formula, case, functional, remark, distance from the attacked Si to the leaving N [Å], distance from the attacked Si to the molecule's Br [Å], distance from the molecule's Br to the transferred H [Å], distance from the leaving N to the transferred H [Å]
amorphous SiOCN with 11% H (modelled as Si40O40N18C10H14), "reaction Si-N + HBr → Si-Br + H-N of one molecule with one Si-N bond, at one 1.75 Å bond picked for a low transition state and for a low product, with the attacked Si bonded to 2 O and 2 N, and the leaving N to 3 Si at angles of 125° and 126° to the bond, at the transition state", r2SCAN+rVV10, the glass is a bond-switching model; the highest of 2 saddles, 1.98, 2.67, 2.33, 1.05